formula & symmetry & system & functional & result \\
\hline
Y4Au3Sb & I4/mmm & - & HSE & N(E) within ~0.2 eV of E_F 0.521 states/eV per atom; stiffness matrix element C11 116.3 GPa; stiffness matrix element C12 60.31 GPa; stiffness matrix element C13 63.86 GPa; stiffness matrix element C33 121.1 GPa; stiffness matrix element C44 -109.0 GPa \\
Ir₃Pt₂Al₅ & No. 123 & +1% biaxial strain in the (001) plane & OFR2 & N(E) within ~0.2 eV of E_F 0.255 states/eV per atom; average in-plane stress (σ_xx + σ_yy)/2 (tensile > 0) 1.935 GPa \\
Ta2Cu3 & I4/mmm & - & BLYP & N(E) within ~0.2 eV of E_F 0.811 states/eV per atom \\
TaMn2In & P4/mmm & - & GGA-PBEsol & N(E) within ~0.2 eV of E_F 0.923 states/eV per atom; average band velocity magnitude at E_F 2.204 10⁵ m/s; spin polarisation near the Fermi level -31.79 %; highest spin magnetic moment among all atomic sites 1.706 Bohr magnetons \\
GeSiC & No. 164 & -3.6% biaxial strain in the (0001) plane, other dimensions held & GFN1-xTB (tight binding) & N(E) within ~0.2 eV of E_F 0.254 states/eV per atom; energy relative to the unstrained structure 42.84 meV/atom; average in-plane stress (σ_xx + σ_yy)/2 (tensile > 0) -9.636 GPa \\
infinite-layer SrCuO₂ & No. 123 & -3.6% biaxial strain in the (100) plane, other dimensions held & LAK & N(E) within ~0.2 eV of E_F 0.168 states/eV per atom; average band velocity magnitude at E_F 7.002 10⁵ m/s \\
NbAg₂ & No. 191 & +2.25% shear strain between [0001] and [1-100] & SCAN & N(E) within ~0.2 eV of E_F 0.274 states/eV per atom; average band velocity magnitude at E_F 5.379 10⁵ m/s \\
CuPt₂IrAl₄ & No. 65 & - & r²SCAN & N(E) within ~0.2 eV of E_F 0.348 states/eV per atom \\
MgIrSn₂ & No. 63 & -3% uniaxial strain along [001] & MS-PBEl & N(E) within ~0.2 eV of E_F 0.289 states/eV per atom \\
LuAgP₂ & No. 129 & on the lattice of LuCuP2 & HISS & N(E) within ~0.2 eV of E_F 0.144 states/eV per atom \\
Pt₅AlGe & No. 123 & - & r2SCAN-L & N(E) within ~0.2 eV of E_F 0.470 states/eV per atom \\
Ag₄TeO₅ & No. 79 & - & GGA-PBEsol & N(E) within ~0.2 eV of E_F 0.356 states/eV per atom \\
Mn₆SiGeC₂ & No. 121 & +2% biaxial strain in the (001) plane & r²SCAN & N(E) within ~0.2 eV of E_F 0.434 states/eV per atom; spin polarisation near the Fermi level -9.85 %; highest spin magnetic moment among all atomic sites 3.178 Bohr magnetons; energy relative to the unstrained structure 11.56 meV/atom; average in-plane stress (σ_xx + σ_yy)/2 (tensile > 0) 7.322 GPa \\
TaSnS₄ & No. 187 & - & DFT-LDA & N(E) within ~0.2 eV of E_F 0.523 states/eV per atom \\
Ba₂CaNbSe₆ & No. 12 & - & HSE & N(E) within ~0.2 eV of E_F 0.215 states/eV per atom \\
La₂Mn₂Al₂C & No. 12 & - & BLYP & N(E) within ~0.2 eV of E_F 0.976 states/eV per atom; spin polarisation near the Fermi level -36.35 %; highest spin magnetic moment among all atomic sites 2.565 Bohr magnetons \\
V₂IrNi₂Si₄ & No. 156 & - & DFT-LDA & N(E) within ~0.2 eV of E_F 0.624 states/eV per atom; spin polarisation near the Fermi level 22.61 %; highest spin magnetic moment among all atomic sites 0.500 Bohr magnetons \\
Ge₂Si₂C & No. 44 & at 4 GPa & OFR2 & N(E) within ~0.2 eV of E_F 0.084 states/eV per atom \\
PtAgF₆ & No. 148 & - & MVS & N(E) within ~0.2 eV of E_F 1.075 states/eV per atom \\
Co₅Ni₃Ag₂ & No. 38 & on the lattice of Co5Ni3Cu2 & GGA-PBEsol & N(E) within ~0.2 eV of E_F 1.066 states/eV per atom; spin polarisation near the Fermi level -71.97 %; highest spin magnetic moment among all atomic sites 1.665 Bohr magnetons \\
IrCoRhAl₄ & No. 38 & - & HSE & N(E) within ~0.2 eV of E_F 0.275 states/eV per atom \\
WSi & No. 129 & - & r2SCAN-L & N(E) within ~0.2 eV of E_F 0.252 states/eV per atom; average band velocity magnitude at E_F 4.684 10⁵ m/s \\
Hg₃SnS₄ & No. 221 & - & GGA-PBEsol & N(E) within ~0.2 eV of E_F 0.189 states/eV per atom; Voigt–Reuss–Hill shear modulus 27.63 GPa; aggregate Young's modulus Y (VRH) 74.03 GPa; stiffness matrix element C11 124.1 GPa; stiffness matrix element C12 53.39 GPa; stiffness matrix element C44 23.41 GPa \\
Hg₂CdTe₃ & No. 139 & - & HSE & N(E) within ~0.2 eV of E_F 0.391 states/eV per atom \\